Relaxed structures from a DFT study of NO adsorbed on bare β-Si3N4(0001)

They can include metastable forms and reference structures, such as a clean host or a free molecule. Learned potentials proposed many of the starting structures, and made any amorphous part.

A slab (H18N61OSi45, net moment 1 μB), relaxed in r2SCAN+rVV10 with the first 60 atoms held:
125
Lattice="13.1581 0 0 -6.5791 11.3953 0 0 0 24" pbc="T T F"
H 10.907 0.976 5
H 6.859 1.361 5
H 1.971 1.461 5
H 4.328 4.775 5
H 0.28 5.159 5
H 8.55 5.26 5
H -2.251 8.573 5
H 6.859 8.957 5
H 1.971 9.058 5
H 4.546 1.866 5.36
H -0.657 2.727 5.36
H 9.268 3.005 5.359
H -2.033 5.664 5.36
H 5.922 6.525 5.36
H 2.689 6.803 5.359
H 4.546 9.463 5.36
H -0.657 10.323 5.36
H -3.89 10.602 5.359
N 8.772 0 6.197
Si 10.487 0.212 6.197
Si 7.731 1.379 6.197
Si 1.52 2.207 6.197
N -0.203 2.392 6.197
N 4.609 2.426 6.197
N 8.752 2.779 6.197
N 2.193 3.798 6.197
Si 3.908 4.011 6.197
Si 1.152 5.177 6.197
Si 8.099 6.006 6.197
N -1.97 6.225 6.197
N 6.376 6.191 6.197
N 2.173 6.577 6.197
N -4.386 7.597 6.197
Si -2.672 7.809 6.197
Si 7.731 8.975 6.197
Si 1.52 9.804 6.197
N -0.203 9.989 6.197
N 4.609 10.023 6.197
N -4.406 10.375 6.197
N 4.386 0 7.649
N 10.985 1.02 7.649
N 1.97 1.372 7.649
N 6.782 1.406 7.649
Si 5.059 1.591 7.649
Si -1.152 2.42 7.649
Si 9.251 3.586 7.649
N -2.193 3.799 7.649
N 4.406 4.818 7.649
N 0.203 5.205 7.649
N 8.549 5.171 7.649
Si -1.52 5.389 7.649
Si 5.427 6.218 7.649
Si 2.672 7.384 7.649
N 4.386 7.597 7.649
N -2.173 8.617 7.649
N 1.97 8.969 7.649
N 6.782 9.003 7.649
Si 5.059 9.188 7.649
Si -1.152 10.017 7.649
Si -3.908 11.183 7.649
Si 10.499 0.193 9.074
Si 7.75 1.399 9.071
Si 1.479 2.226 9.077
N -0.234 2.366 9.102
N 4.659 2.408 9.122
N 8.738 2.816 9.11
N 2.209 3.804 9.114
Si 3.934 3.986 9.084
Si 1.171 5.2 9.072
Si 8.064 5.999 9.073
N -1.92 6.223 9.116
N 6.345 6.165 9.113
N 2.157 6.62 9.108
N 8.765 7.588 9.124
Si -2.666 7.782 9.072
Si 7.733 8.983 9.102
Si 1.492 9.798 9.078
N -0.237 9.955 9.118
N 4.641 10.018 9.104
N -4.404 10.39 9.114
N 2.191 11.389 9.117
N 10.892 1.046 10.536
N 6.822 1.307 10.544
N 2.01 1.43 10.508
N 0.242 5.099 10.536
N 8.602 5.219 10.537
N -2.294 8.658 10.549
Si -3.885 11.276 10.505
Si -1.14 2.412 10.647
Si 9.268 3.598 10.632
N -2.184 3.795 10.591
N 4.355 4.82 10.566
Si -1.48 5.366 10.633
Si 5.406 6.223 10.633
Si 2.66 7.387 10.641
N 4.377 7.601 10.586
N 2.013 9.024 10.555
N 6.808 8.995 10.559
Si 5.058 9.188 10.62
Si -1.16 9.989 10.642
Si 5.102 1.595 10.653
N -2.198 11.387 10.651
Si 10.458 0 11.793
Si 7.955 1.469 11.797
Si 3.866 3.754 11.808
Si 1.396 5.175 11.781
Si 7.972 6.151 11.793
Si -2.699 7.559 11.774
Si 1.339 9.957 11.798
Si 1.4 2.15 11.973
N -0.212 2.299 12.008
N 8.756 2.83 12.038
N -1.907 6.198 12.028
N 6.389 6.314 12.01
N 2.186 6.553 12.016
N -0.244 9.96 12.046
N 4.623 9.998 12.028
N -4.627 10.5 12.033
N 4.708 2.414 12.052
Si 7.566 8.861 12.103
N -4.346 7.6 12.246
N 8.773 0.006 12.261
N 2.204 3.726 12.26
O 2.031 1.028 13.143
N -4.814 11.127 13.126

A slab (H18N61OSi45, net moment 1 μB), relaxed in r2SCAN+rVV10 with the first 60 atoms held:
125
Lattice="13.1581 0 0 -6.5791 11.3953 0 0 0 24" pbc="T T F"
H 10.907 0.976 5
H 6.859 1.361 5
H 1.971 1.461 5
H 4.328 4.775 5
H 0.28 5.159 5
H 8.55 5.26 5
H -2.251 8.573 5
H 6.859 8.957 5
H 1.971 9.058 5
H 4.546 1.866 5.36
H -0.657 2.727 5.36
H 9.268 3.005 5.359
H -2.033 5.664 5.36
H 5.922 6.525 5.36
H 2.689 6.803 5.359
H 4.546 9.463 5.36
H -0.657 10.323 5.36
H -3.89 10.602 5.359
N 8.772 0 6.197
Si 10.487 0.212 6.197
Si 7.731 1.379 6.197
Si 1.52 2.207 6.197
N -0.203 2.392 6.197
N 4.609 2.426 6.197
N 8.752 2.779 6.197
N 2.193 3.798 6.197
Si 3.908 4.011 6.197
Si 1.152 5.177 6.197
Si 8.099 6.006 6.197
N -1.97 6.225 6.197
N 6.376 6.191 6.197
N 2.173 6.577 6.197
N -4.386 7.597 6.197
Si -2.672 7.809 6.197
Si 7.731 8.975 6.197
Si 1.52 9.804 6.197
N -0.203 9.989 6.197
N 4.609 10.023 6.197
N -4.406 10.375 6.197
N 4.386 0 7.649
N 10.985 1.02 7.649
N 1.97 1.372 7.649
N 6.782 1.406 7.649
Si 5.059 1.591 7.649
Si -1.152 2.42 7.649
Si 9.251 3.586 7.649
N -2.193 3.799 7.649
N 4.406 4.818 7.649
N 0.203 5.205 7.649
N 8.549 5.171 7.649
Si -1.52 5.389 7.649
Si 5.427 6.218 7.649
Si 2.672 7.384 7.649
N 4.386 7.597 7.649
N -2.173 8.617 7.649
N 1.97 8.969 7.649
N 6.782 9.003 7.649
Si 5.059 9.188 7.649
Si -1.152 10.017 7.649
Si -3.908 11.183 7.649
Si 10.497 0.187 9.071
Si 7.751 1.405 9.072
Si 1.484 2.237 9.066
N -0.234 2.366 9.106
N 4.66 2.412 9.118
N 8.733 2.828 9.118
N 2.204 3.815 9.111
Si 3.933 3.987 9.083
Si 1.164 5.206 9.076
Si 8.062 5.999 9.077
N -1.921 6.224 9.114
N 6.34 6.156 9.119
N 2.155 6.621 9.111
N 8.762 7.589 9.121
Si -2.668 7.784 9.07
Si 7.73 8.982 9.106
Si 1.495 9.792 9.081
N -0.231 9.949 9.113
N 4.64 10.012 9.108
N -4.405 10.386 9.103
N 2.189 11.387 9.12
N 10.885 1.042 10.532
N 6.823 1.319 10.546
N 2.046 1.443 10.477
N 0.228 5.09 10.542
N -2.295 8.668 10.538
Si -3.871 11.267 10.484
Si 5.102 1.585 10.641
Si -1.16 2.408 10.639
Si 9.252 3.62 10.647
N -2.193 3.799 10.605
N 4.347 4.798 10.577
N 8.604 5.252 10.557
Si -1.497 5.377 10.638
Si 2.666 7.373 10.647
N 4.382 7.592 10.593
N 2.011 9.012 10.564
N 6.819 9.013 10.575
Si 5.067 9.18 10.628
Si -1.156 9.992 10.63
N -2.183 11.387 10.607
Si 5.406 6.203 10.651
Si 7.956 1.472 11.8
Si 3.848 3.723 11.809
Si 1.387 5.134 11.785
Si 7.951 6.226 11.789
Si -2.723 7.594 11.775
Si 1.336 9.958 11.799
Si 3.875 11.391 11.792
Si 1.369 2.09 11.917
N -0.234 2.262 12.011
N 8.755 2.832 12.046
N -1.946 6.22 12.021
N 6.368 6.263 12.032
N 2.205 6.499 12.008
N -0.248 9.967 12.041
N 4.625 9.999 12.031
N -4.624 10.657 12.005
N 4.664 2.365 12.057
Si 7.61 9.044 12.117
N -4.373 7.69 12.243
N 8.771 0.005 12.261
N 2.179 3.663 12.272
N 1.682 0.29 12.836
O 1.336 0.073 13.973

A slab (H18N61OSi45, net moment 1 μB), relaxed in r2SCAN+rVV10 with the first 60 atoms held:
125
Lattice="13.1581 0 0 -6.5791 11.3953 0 0 0 24" pbc="T T F"
H 10.907 0.976 5
H 6.859 1.361 5
H 1.971 1.461 5
H 4.328 4.775 5
H 0.28 5.159 5
H 8.55 5.26 5
H -2.251 8.573 5
H 6.859 8.957 5
H 1.971 9.058 5
H 4.546 1.866 5.36
H -0.657 2.727 5.36
H 9.268 3.005 5.359
H -2.033 5.664 5.36
H 5.922 6.525 5.36
H 2.689 6.803 5.359
H 4.546 9.463 5.36
H -0.657 10.323 5.36
H -3.89 10.602 5.359
N 8.772 0 6.197
Si 10.487 0.212 6.197
Si 7.731 1.379 6.197
Si 1.52 2.207 6.197
N -0.203 2.392 6.197
N 4.609 2.426 6.197
N 8.752 2.779 6.197
N 2.193 3.798 6.197
Si 3.908 4.011 6.197
Si 1.152 5.177 6.197
Si 8.099 6.006 6.197
N -1.97 6.225 6.197
N 6.376 6.191 6.197
N 2.173 6.577 6.197
N -4.386 7.597 6.197
Si -2.672 7.809 6.197
Si 7.731 8.975 6.197
Si 1.52 9.804 6.197
N -0.203 9.989 6.197
N 4.609 10.023 6.197
N -4.406 10.375 6.197
N 4.386 0 7.649
N 10.985 1.02 7.649
N 1.97 1.372 7.649
N 6.782 1.406 7.649
Si 5.059 1.591 7.649
Si -1.152 2.42 7.649
Si 9.251 3.586 7.649
N -2.193 3.799 7.649
N 4.406 4.818 7.649
N 0.203 5.205 7.649
N 8.549 5.171 7.649
Si -1.52 5.389 7.649
Si 5.427 6.218 7.649
Si 2.672 7.384 7.649
N 4.386 7.597 7.649
N -2.173 8.617 7.649
N 1.97 8.969 7.649
N 6.782 9.003 7.649
Si 5.059 9.188 7.649
Si -1.152 10.017 7.649
Si -3.908 11.183 7.649
Si 1.498 2.269 9.038
Si 10.482 0.196 9.066
Si 7.745 1.385 9.07
N -0.22 2.369 9.096
N 4.67 2.409 9.13
N 8.754 2.78 9.093
N 2.245 3.837 9.111
Si 3.976 3.999 9.104
Si 1.18 5.206 9.065
Si 8.068 5.979 9.112
N -1.923 6.214 9.117
N 6.343 6.175 9.113
N 2.16 6.623 9.108
N 8.761 7.577 9.136
Si -2.671 7.776 9.078
Si 7.733 8.976 9.101
Si 1.479 9.78 9.087
N -0.248 9.951 9.125
N 4.625 10.024 9.089
N -4.418 10.393 9.132
N 2.179 11.371 9.128
N 2.074 1.482 10.423
N 10.892 1.033 10.527
N 6.808 1.295 10.542
N 0.251 5.052 10.515
N 8.53 5.131 10.546
N 6.786 9.008 10.53
Si -3.917 11.29 10.534
Si -1.144 2.395 10.636
Si 9.272 3.561 10.611
N -2.178 3.777 10.585
N 4.445 4.819 10.622
Si -1.467 5.348 10.628
Si 5.435 6.295 10.62
Si 2.65 7.363 10.649
N 4.362 7.62 10.595
N -2.293 8.63 10.559
N 1.982 8.991 10.569
Si 5.036 9.221 10.597
Si -1.181 9.966 10.65
Si 5.09 1.568 10.656
N -2.224 11.364 10.664
Si 10.432 0 11.791
Si 7.94 1.437 11.799
Si 3.859 3.723 11.821
Si 1.383 5.095 11.777
Si -2.67 7.511 11.786
Si 1.318 9.936 11.809
Si 1.373 2.034 11.885
N 6.574 6.647 11.911
Si 7.38 8.231 11.932
N -0.218 2.264 12.006
N 8.802 2.761 12.02
N -1.807 6.186 12.03
N 2.218 6.454 11.996
N 4.584 9.992 12.016
N 4.685 2.37 12.066
Si 8.131 5.829 12.079
N -0.264 9.956 12.055
N -4.276 7.46 12.246
N -4.841 11.374 12.246
N 2.189 3.628 12.26
N 2.173 11.374 12.268
O 7.448 9.468 13.092
N -5.559 10.823 13.089
